DFT results

LDA run on C18H8B2N4O4 (P-1, no. 2), under 1 GPa (remark: doubtful) finished: hole conductivity effective mass (directional harmonic mean) = 0.968 m0
TPSS run on RaAs2O6 (P-31m) (remark: doubtful) finished: hole conductivity effective mass (directional harmonic mean) = 2.167 m0
r2SCAN+rVV10 run on Y2ScInN4 (Pmmm) finished: hole conductivity effective mass (directional harmonic mean) = 0.435 m0
GLLB-SC run on beta-acetonitrile (methyl cyanide) (Cmc2_1, no. 36) finished: hole conductivity effective mass (directional harmonic mean) = 2.335 m0
r2SCAN run on PdNiRb2Cs2Se4 (Pmm2, no. 25) (remark: doubtful) finished: hole conductivity effective mass (directional harmonic mean) = 2.497 m0
mBEEF run on Cd3Sn3S4Se2 (C2/m) finished: hole conductivity effective mass (directional harmonic mean) = 0.440 m0
AM05 run on AgCaTeF (P4/nmm, no. 129), uniaxial [001] strain of -1% (remark: doubtful) finished: hole conductivity effective mass (directional harmonic mean) = 0.426 m0
PBEsol run on AsSeF (P63mc) finished: hole conductivity effective mass (directional harmonic mean) = 1.042 m0, shear modulus (VRH average) = 15.94 GPa, VRH-averaged elastic modulus E = 40.13 GPa, elastic stiffness c11 = 110.8 GPa, elastic stiffness c12 = 29.56 GPa